Calculated properties

At the r2SCAN with HSE06 band edges level, a film of crystalline Sr on Al$_{2}$O$_{3}$ (remark: a learned potential made the glass; doubtful) shows a p-type Schottky barrier of 5.252 eV.